Simulation summary

tetragonal Al6CuPt (space group #123) / EAM (force field) / lowest q = 0 optical phonon frequency ν_opt (minus sign if imaginary) 85.39 1/cm
orthorhombic CNZr4 (space group #65) / AM05 / volume per atom 16.2 Å³/atom
orthorhombic MnRu3Si4Y2 (space group #21) / PBEsol+DMFT / calculated E_g 0.00 eV
cubic AuHfZn2 (space group #216) / MACE-MPA-0 (machine-learned potential) / volume per atom 17.0 Å³/atom
rhombohedral AlAs2B (space group #160), uniaxially strained by -3% along [1-100], zero transverse strain / PBEsol / energy relative to the unstrained structure 8.969 meV/atom / tension-positive uniaxial stress -5.298 GPa
SnGe3 (space group P-4m2), +1.12% shear strain between [110] and [001] / r2SCAN-L / near-Fermi-level density of states (DOS, window half-width ≈ 0.2 eV) 0.039 states/eV per atom
rhombohedral PbPd5 (space group #155) / PET-OMat-S (machine-learned potential) / enthalpy of formation -0.17 eV atom⁻¹
orthorhombic LuSi (lutetium monosilicide) (space group #63), in the HfSi lattice / MS-B86bl / near-Fermi-level density of states (DOS, window half-width ≈ 0.2 eV) 0.558 states/eV per atom
D019 Ni3Sn, uniaxial strain ε = +2.4% along [1-100] / PBEsol / near-Fermi-level density of states (DOS, window half-width ≈ 0.2 eV) 0.617 states/eV per atom / energy relative to the unstrained structure 4.792 meV/atom / tension-positive uniaxial stress 4.997 GPa
trigonal Ag2Sn3 (space group #164) / vdW-DF2 / volume per atom 29.1 Å³/atom
rhombohedral BaLaNO (space group #160), (10-10) biaxial strain, ε_∥ = +1.5%, ε_⊥ = 0 / mBJ / calculated E_g 2.06 eV
orthorhombic Al3AsSb2 (space group #44) / LDA / bulk elastic modulus 61 GPa
Cu2SnTe3 (space group Imm2) / LDA / near-Fermi-level density of states (DOS, window half-width ≈ 0.2 eV) 0.155 states/eV per atom
orthorhombic molybdenum monoboride / HSE06 (remark: without LO-TO splitting) / highest optical phonon frequency at Γ 695 1/cm
tetragonal Fe2MnNi (space group #139), (001) biaxial strain, ε_∥ = +2%, ε_⊥ = 0 / PBEsol (remark: doubtful) / lowest q = 0 optical phonon frequency ν_opt (minus sign if imaginary) 185.6 1/cm
monoclinic AgCu2Ir (space group #10) / BLYP / enthalpy of formation 0.19 eV atom⁻¹
tetragonal RuZn2Zr (space group #123), in the ZrRuAu2 lattice / vdW-DF-cx / near-Fermi-level density of states (DOS, window half-width ≈ 0.2 eV) 0.698 states/eV per atom
monoclinic Ge3S2Sn2Te3 (space group #8) / HSE06 / a-axis lattice constant 7.706 angstrom / lattice parameter b 4.145 angstrom / unit-cell parameter c 16.94 angstrom / D_calc 5.571 g/cm^3 / ⟨d_NN⟩ 2.673 angstrom / conventional unit cell angle β 96.08 deg
monoclinic Na2SeSnTe3Zn (space group #8) / PBEsol / volume per atom 33.4 Å³/atom
BaCu2O2 (space group I41/amd), +4.5% shear strain between [100] and [001] / sX-LDA / calculated E_g 2.96 eV
monoclinic ordered KTe0.5S1.5 (space group #9) / mBEEF / calculated E_g 2.72 eV
cubic SnZn (space group #221) / HSE03 / calculated E_g 0.00 eV
tetragonal ordered Sr0.75Ca0.25Br2 (space group #139), uniaxially strained by +3% along [001], zero transverse strain / PBEsol (remark: without LO-TO splitting) / highest optical phonon frequency at Γ 151 1/cm
HgZn5S5Se (space group P3m1) / Stillinger-Weber (force field) / bulk elastic modulus 82 GPa
tetragonal InRu3V2 (space group #123) / r2SCAN / near-Fermi-level density of states (DOS, window half-width ≈ 0.2 eV) 1.003 states/eV per atom / intraband plasma frequency ω_p (isotropic average) 3.492 eV / in-plane Drude plasma frequency 4.086 eV / c-axis Drude plasma frequency 1.789 eV / ρ × λ (directional average) 11.34 10⁻¹⁶ Ω m² / basal-plane resistivity scaling figure of merit (ρ_0λ) 8.553 10⁻¹⁶ Ω m²
Tl2Li3I5 (space group C2/m) / PBEsol (remark: doubtful) / electron effective mass m* 0.55 m0
orthorhombic Al2GaN3 (space group #71), uniaxial strain ε = -2.4% along [010] / r2SCAN / maximum first-shell Al–neighbour separation r_max 2.073 angstrom / average lateral strain 0.780 %
monoclinic Al7AsInN5P2 (space group #6), uniaxial strain ε = -1% along [010] / r2SCAN / volume per atom 14.4 Å³/atom
cubic CdIn4O8Zn (space group #216) / r2SCAN / electron effective mass m* 0.21 m0
monoclinic CaO6Sr5 (space group #12) / r2SCAN / static k value 17.8
Cu2InScSe3S (space group P1) / PBEsol / lowest q = 0 optical phonon frequency ν_opt (minus sign if imaginary) 50.84 1/cm
monoclinic C4Hf2TaV3 (space group #5) / WC / near-Fermi-level density of states (DOS, window half-width ≈ 0.4 eV) 0.375 states/eV per atom